| Crystal | Symmetry | System | Method | Remark | Phononic thermal conductivity kph at 200 K [W/(m·K)] | Phononic thermal conductivity kph at 400 K [W/(m·K)] | Phononic thermal conductivity kph at 600 K [W/(m·K)] |
|---|---|---|---|---|---|---|---|
| 4H-SiC | - | aluminum interstitial (Al_i), 4H, q = +1, n_def = 1×10²⁰ cm⁻³, without phonon-carrier scattering, isotropic average | r²SCAN + T-matrix and Boltzmann transport | this method missed its lab check on dopants that give free carriers; the defect's scattering is probably a little low | 368 | 146 | 97.8 |
| ZnInGaO4 | R3m, No. 160 | silicon interstitial (Si_i), modeled as ordered, 1 x 10^20 defects per cm^3 of charge +4, ignoring phonon scattering by free carriers, mean over all directions | r²SCAN + T-matrix and Boltzmann transport | this method missed its lab check on dopants that give free carriers; the defect's scattering is probably a little low; the real, disordered material conducts heat much less well; rough, as an atom is too loosely held to be harmonic; its structure depends on the supercell's size | 12.6 | 8.14 | 6.12 |
| monoclinic HfO2 | - | selenium at the oxygen position (Se_O), neutral defect at a three-coordinate O site, Se displaced from the site on relaxation, 1×10²⁰ defects per cm³, isotropic average | PBEsol (partly with r²SCAN force constants) + T-matrix and Boltzmann transport | the same calculation in r2SCAN missed its lab check; the host's anharmonic force constants fit less well than usual | 15.5 | 8.11 | 5.71 |